Computed values

crystal	space group	functional	calculated energy band gap [eV]
Pt<sub>2</sub>Ti	No. 71	r2SCAN meta-GGA	0.00
TiPa<sub>4</sub>Sr<sub>7</sub>F<sub>44</sub>	No. 1	r2SCAN meta-GGA	1.12
CdLi<sub>2</sub>Cl<sub>4</sub>	No. 74	DD-r²SCANH with spin-orbit coupling	6.98
MgBa<sub>2</sub>C<sub>6</sub>O<sub>6</sub>N<sub>6</sub>	No. 148	HSE06 hybrid DFT	5.69